Calculated properties

Formula & Space group & Functional & Result \\
\hline
CHOF3 & No. 36 & hybrid DFT (HSE06) & theoretical energy band gap 10.10 eV \\
MoZn$_{3}$ & Pm$\bar{3}$m & DFT (PBEsol) & incompressibility 158 GPa \\
GeTc2O6 & P-31m & DFT (r2SCAN) & volume 9.9 Å3/atom \\
Ca$_{3}$Y$_{2}$Te$_{3}$Se$_{2}$ & R3m & r²SCAN+rVV10 & volume 28.2 Å3/atom \\